Computed values

A two-dimensional crystal of tin(II) oxide (uniaxial strain εyy = +1.5%, y in-plane and ⊥ shortest lattice vector) was studied in PBE, where its mean distance to the nearest neighbour equals 2.249 Å, its height between the outermost atoms equals 2.359 Å, its shortest distance from O to its first shell of neighbours equals 2.249 Å, its longest distance from O to its first shell of neighbours equals 2.266 Å and its transverse strain in the plane equals -1.554 %. hexagonal ordered W0.75Mo0.25SSe (P-6m2) was studied in rev-vdW-DF2 (remark: doubtful: it includes the strain energy of another functional's geometry), where its formation energy equals -0.78 eV/atom. monoclinic NaScAl4 (Pm) was studied in PET-MAD-S 1.6 (machine-learned potential) (remark: without LO-TO splitting), where its highest zone-center phonon frequency equals 331 cm-1. Within PBE+D3(BJ), rhombohedral ordered In0.5Ga0.5P0.5Sb0.5 (R3m) (remark: without LO-TO splitting) is found to have a highest zone-center phonon frequency of 331 cm-1. NbNi3 (Pmmn) was studied in SCAN, where its density of states within about 0.2 eV of the Fermi level equals 0.609 states/eV per atom. Within PBE+U, CdCrO3 (Pnma) is found to have a volume of 13.7 Å³/atom. Li3Ag3PAs (P3m1) was studied in MACE-MPA-0 (machine-learned potential), where its shear modulus (Hill average) equals 17.77 GPa, its Young's modulus (Hill average) equals 48.11 GPa, its elastic constant C11 equals 92.89 GPa, its elastic constant C12 equals 57.92 GPa, its elastic constant C13 equals 26.04 GPa and its elastic constant C33 equals 92.64 GPa. Within PBEsol, cubic potassium metatantalate (Pm-3m) (under biaxial strain of -1% in the (001) plane) is found to have an energy relative to the unstrained cell of 4.131 meV/atom and a mean in-plane stress, positive in tension of -5.360 GPa. Within revPBE, tetragonal ordered W0.5Mo0.5O3 (P4mm) is found to have a formation energy of -2.05 eV/atom. Within PBEsol, trigonal Zr8Mo4CN3 (P-3m1) (at 16 GPa) is found to have a theoretical band gap of 0.00 eV. cubic manganese gallium nitride (Pm-3m) was studied in PW91, where its net magnetic moment equals 0.56 μB/atom. Within WC, tetragonal YGaN2 (I41/amd) is found to have a mean electron effective mass of 0.42 m_e.